Calculated properties

[r2SCAN on r2SCAN+rVV10 geometries] clean Ru(0001) surface, intact adsorbed HfCl4, coverage = 0.99/nm2: electron work function (EWF) with adsorbate = 5.27 eV
[transition-state theory on rev-vdW-DF2//r2SCAN+rVV10] bare Mo(110), reaction Mo(CO)6 → Mo(CO)5* + CO* at a full inhibitor layer of trimethylamine (bound by NMe3 → C3H8N* + ½ H2; 3.3 per nm²), 1.54 nm² cell, gas at 10 Pa (remark: not checked against measurements; from a constrained structure, not a true saddle; the rate leaves out the wait in a deeper state, so may be far too fast; the top may be a constrained point on the way into the layer; with estimated vibrations): common logarithm of the net per-site reaction rate in s⁻¹ at 150 °C, competition from other reactions ignored = -1.0, common logarithm of the net per-site reaction rate in s⁻¹ at 250 °C, competition from other reactions ignored = -1.2, common logarithm of the net per-site reaction rate in s⁻¹ at 350 °C, competition from other reactions ignored = -1.2
[transition-state theory on optB88-vdW//r2SCAN+rVV10] TiN(100) (clean surface), reaction HBpin → C6H12BO2* + H* (by C-H scission, on the surface's metal atoms; HBpin = pinacolborane), 1.16 nm² surface unit cell, gas-phase pressure of 10 Pa (remark: r2SCAN+rVV10 missed its lab check on sticking probabilities; assumes that the H is carried off; with estimated vibrations): common logarithm of the net per-site reaction rate in s⁻¹ at 150 °C, competition from other reactions ignored = -11.0, common logarithm of the net per-site reaction rate in s⁻¹ at 250 °C, competition from other reactions ignored = -6.7, common logarithm of the net per-site reaction rate in s⁻¹ at 350 °C, competition from other reactions ignored = -5.3, common logarithm of the net per-site reaction rate in s⁻¹ at 450 °C, competition from other reactions ignored = -4.8
[r2SCAN+rVV10] wurtzite AlN with Zn on 8.33% of the cation sites and Si on 8.33% of the cation sites, stress-free, one quasi-random Al40Zn4Si4N48 cell, lowest unconstrained path found for polarization reversal in 48 formula units: saddle-point volume per cation site = 21.17 Å^3, c/a (TS) = 1.625, theoretical band gap E_g (at the transition state) = 3.55 eV
[DFT (r2SCAN)] an O vacancy holding one H in amorphous In-Ga oxide (In:Ga = 2:1), charge 0, with H bonded to Ga at 1.83 Å, In at 2.03 Å, In at 2.43 Å, and 2.47 Å from the nearest O (remark: a learned potential made the glass): H Bader charge = -0.51 e
[rev-vdW-DF2] Ir(CH3C(O)CHC(CH2)O)(acac)2 adsorbed on Al/Ir-terminated IrAl(110), acac: acetylacetonate (remark: this method missed its lab check): formation energy ΔE_f with respect to solid iridium and gaseous CH₄, H₂O and H₂ = 14.91 eV
[r2SCAN + T-matrix and Boltzmann transport] 3C-silicon carbide [F-43m], Be_C, q = +4, off-site relaxation to a geometry resembling Be_i + neighboring vacancy, w/o free-carrier scattering (remark: this method missed its lab check on dopants that give free carriers; the defect's scattering is probably a little low; may not be converged in the phonon mesh): defect concentration for a 10% reduction in lattice thermal conductivity at 300 K = 3.9e+18 per cm³, defect concentration for a 50% reduction in lattice thermal conductivity at 300 K = 7.4e+19 per cm³
[rev-vdW-DF2//r2SCAN+rVV10] amorphous SiO₂ with 4.1 OH/nm², reaction O-H* + MoO2Cl2 → O-MoO2Cl* + HCl at a full inhibitor layer of dichlorodimethylsilane (bound by SiMe2Cl2 + H* → SiC2H6Cl* + HCl; 2.8 per nm²), 1.45 nm² of surface per supercell (remark: not checked against measurements; one patch of a glass that a learned potential made; the slab has a lower form): transition-state level, with the zero of energy at the separated reactants = 0.57 eV, barrier height measured from the adsorbed state = 0.94 eV, reaction energy before product desorption, relative to the separated reactants = 0.38 eV, overall energy change of reaction from isolated reactants to isolated products = 0.39 eV
[rev-vdW-DF2] Ni6 cluster adsorbed on the clean (-111) surface of monoclinic HfO₂, most favorable adsorption geometry found, cluster unreacted with the surface (remark: the same calculation in r2SCAN+rVV10 missed its lab check; the program warned about an electronic state): binding energy per atom relative to free atoms (positive = bound) = 3.46 eV
[DFT (r2SCAN)] Si₀.₅Ge₀.₅(001)/SiO₂ interface with Si₀.₅Ge₀.₅ pseudomorphically strained to Si, Si dangling bond (backed by two Si and one Ge, a model of the Pb1 centre) near the interface, 1.0 Å into the Si0.5Ge0.5 from interface 1, total charge +1, reaction: Si-H + H in a bond of the channel → bare Si + H2 (remark: one path at one site in one model; the reactants have a lower arrangement; the same calculation in HSE06 missed its lab check): initial state energy (E_IS) with respect to the isolated neutral DB, gaseous H₂ and a hole at the Si₀.₅Ge₀.₅ valence band edge = 0.59 eV
[DFT (r2SCAN)] low-density a-InGaZnO₄ model with ρ = 5.24 g·cm⁻³, O atom (bonded to 2 In and 2 Ga; to 2 In and 1 Ga without the defect; 2.80 Å from the defect) at interstitial H (charge -1; as H on metal; nearest metals Zn at 1.8 Å, In at 1.9 Å, Zn at 2.7 Å, Ga at 2.7 Å and In at 2.8 Å) (remark: such values missed their lab check; a learned potential made the glass; usually not the lowest form at this charge; includes a lasting rearrangement of the glass): ¹⁷O C_Q = 4.88 MHz, asymmetry parameter η of the electric field gradient tensor = 0.20
[r2SCAN+rVV10] isolated Co adatom on Cu(100) whose top layer contains Ni at a fraction of 1/4 (remark: the added element's arrangement is assumed): shortest adatom–Ni bond length at the global-minimum site = 2.29 Å, z_ad − z_top(clean) at the lowest-energy site = 1.53 Å, Bader partial charge at the energetically preferred site = 0.17 e, adatom local spin magnetic moment, magnitude, by Hirshfeld analysis at the energetically most favorable site = 2.17 Bohr magnetons